boron impurity at the CSL Σ3 (111)[1-10] symmetric tilt boundary in face-centred cubic rhodium, one impurity atom per 0.75 nm² | PBEsol (remark: only its sign in r2SCAN was checked against measurements) | Rice-Wang strengthening energy per solute atom (positive = strengthening, negative = embrittling), solute in its most stable site on either fracture surface: -0.32 eV
Co replacing Al at the coincidence heterointerface of RuAl(110) and the Ti-terminated (111) face of TiN, area per solute 1.64 nm², supercell with 13:21 surface cells, rotation angle 11.3°, in-plane strains in TiN of 1.7% and -1.2% | PBEsol (remark: the same calculation in r2SCAN missed its lab check; an idealized interface, with no sites tried inside the TiN; the conductor would break within itself first) | ΔW_sep per solute atom (Rice-Wang), solute on the TiN fracture surface, negative for embrittlement: 2.55 eV